Computed values

vacuum-separated ZrO₂ (001) slab containing 6 cation planes and constructed from the non-centrosymmetric orthorhombic structure (space group Pca2_1), polar axis c, in-plane lattice relaxed, with areas as cut, with 1 × (OH⁻ added on the positive face and H⁺ added on the negative face) per 27 Å² cell; r2SCAN+rVV10 (remark: the same calculation in HSE06 missed its lab check; sensitive to the arrangement of H; the k-mesh can miss a band edge); ionization energy from the bulk VBM at the positive polar surface: 6.72 eV; ionisation energy from the bulk band edge (polarisation's negative face): 6.70 eV
a free-standing (110) film of 8 cation layers cut from polar orthorhombic (Pca21) Hf0.5Zr0.5O2, polar axis c, Hf and Zr in alternate planes, with 1 × (3 O replaced by 2 N) on each face per 37 Å² cell; r2SCAN+rVV10 (remark: not checked against measurements; the k-mesh can miss a band edge); IE (higher-E_vac face): 5.37 eV; IE (lower-E_vac face): 5.03 eV; E_vac − E_CBM at the surface with the higher vacuum level: 1.90 eV; χ (surface with lower E_vac): 1.56 eV; computed band gap (counting any surface states): 3.47 eV
unsupported 6-cation-layer HfO₂ (110) slab cleaved from the tetragonal P42/nmc phase, indexed using lattice parameters 3.6, 3.6 and 5.2 Å, applied biaxial strain of +1.5%, nothing adsorbed, symmetry-restricted geometry; HSE06 on r2SCAN+rVV10 geometries (remark: not checked against measurements; keeps its phase only while its symmetry is held; the k-mesh can miss a band edge); mean IE of the two faces: 8.00 eV; χ (mean of both faces): 3.10 eV; computed band gap (counting any surface states): 4.90 eV